First-principles data

r²SCAN+D3(BJ) gives a 2D slab of Bi2Sb2TeSe5 (remark: doubtful: it includes the strain energy of another functional's geometry) a mixing energy relative to isostructural BiSbTe3 and BiSbSe3 sheets of 23.71 meV/atom.
HSE12s gives a 2D slab of tantalum molybdenum rhenium sulfide TaMo3ReS10 [Cm, No. 8] (1L) a theoretical energy gap of 1.03 eV.
DFT (PBEsol) predicts that a (110) slab of indium tantalum oxide InTaO3 [C2/m, No. 12] (thickness t = 12.5 Å) has an EA of 3.86 eV.
HSE06 hybrid DFT gives a neutral vacancy on the Mo sublattice (next to 2 C and 1 N) in Ru2Mo2CN [Pm, No. 6] (36-site supercell) a mean density of states in a window of roughly ±0.4 eV centred on E_F of 0.430 states/eV per atom.
r2SCAN meta-GGA gives a neutral Li interstitial in Pb3Zr2TiO9 [P3m1] (30-atom cell) a total magnetic moment per cell of 1 μ_B and a largest local magnetic moment (spin contribution) of 0.410 μ_B.
HSE06+D3 gives Y2O2BrI [P4mm] a volume per atom of 22.4 Å³/atom.
PBEsol+D3(BJ) predicts that the (11-20) surface of CaAu2Al [R-3m] (8.9 Å film) (remark: doubtful) has a mean density of states in a window of roughly ±0.2 eV centred on E_F of 0.640 states/eV per atom.
DFT (PBEsol) predicts that the (110) surface of LaAgZn2 [Fm-3m] (4.8 Å film) has a mean density of states in a window of roughly ±0.2 eV centred on E_F of 0.667 states/eV per atom.
PBEsol+DMFT predicts that IrCo2Ni intermetallic [I-4m2, No. 119] has a largest local d moment surviving at long times in the paramagnet of 0.753 μ_B and a max. instantaneous d moment of 1.630 μ_B.
PET-OMat-S (machine-learned potential) gives the (100) ordered Cd0.5Hg0.5S surface [P-4m2, No. 115] (thickness t = 14.5 Å) a specific surface energy of 0.26 J m⁻².
DFT (PBEsol) predicts that a film, in (001) orientation, of CrAl2 intermetallic (ca. 12 Å thick) has a work function Φ of 4.58 eV.
HSE06 hybrid DFT predicts that a neutral vacancy on the O sublattice (site 2 of 6) in cadmium indium aluminum oxide Cd3InAlO6 [R3m, No. 160] (33-site supercell) has a theoretical maximum gap around the Fermi energy of 0.742 eV and a theoretical gap between the highest occupied and lowest unoccupied levels of 0.444 eV.
HSEsol gives MnFe3Ni intermetallic [R3m, No. 160] a theoretical energy gap of 0.00 eV.
r2SCAN meta-GGA gives a (100) slab of copper bismuth oxide CuBiO3 [Pnma, No. 62] (thickness t = 9.9 Å) a mean density of states in a window of roughly ±0.2 eV centred on E_F of 0.466 states/eV per atom.
DFT-LDA gives a (11-20) slab of calcium magnesium oxide Ca2MgO3 [P-3m1, No. 164] (thickness t = 6.5 Å) a valence band maximum below the vacuum level of 3.91 eV.
optPBE-vdW predicts that Al substituting for Zn (site 3 of 3) in CdZn6O7 [Imm2] (1 in 12) has a theoretical maximum gap around the Fermi energy of 0.383 eV and a theoretical gap between the highest occupied and lowest unoccupied levels of 0.000 eV.
r2SCAN meta-GGA predicts that a (010) slab of chromium gallium antimonide CrGa2Sb2 [Ibam, No. 72] (thickness t = 17.5 Å) has a work function Φ of 4.75 eV.
SOGGA11 gives La3PdCu3 intermetallic [C2, No. 5] a mean density of states in a window of roughly ±0.4 eV centred on E_F of 0.848 states/eV per atom.
r2SCAN meta-GGA gives a (100) slab of SrNiGa3 intermetallic [I4mm, No. 107] (thickness t = 8.5 Å) a specific surface energy of 0.99 J m⁻².
HSE06 hybrid DFT gives PbSr2B3P3O15 [C2, No. 5] a formation energy per atom of -2.65 eV atom⁻¹.
HSE06 hybrid DFT predicts that a neutral vacancy on the Mo sublattice in titanium molybdenum boride TiMoB4 [P6/mmm, No. 191] (24-site supercell) has a mean density of states in a window of roughly ±0.4 eV centred on E_F of 0.242 states/eV per atom.
DFT (PBEsol) predicts that a (100) slab of yttrium scandium indium nitride Y2ScInN4 [Pmm2, No. 25] (thickness t = 11.9 Å) has a valence band maximum below the vacuum level of 3.67 eV.
AM05 predicts that the zirconium aluminum gallium phosphide Zr6AlGaP [P-6, No. 174] (remark: doubtful: it includes the strain energy of another functional's geometry) has a formation energy per atom of -0.70 eV atom⁻¹.
PBEsol+DMFT predicts that the strontium lanthanum manganese oxide Sr2LaMn2O7 [I4/mmm, No. 139] has a largest local d moment surviving at long times in the paramagnet of 3.388 μ_B and a max. instantaneous d moment of 3.563 μ_B.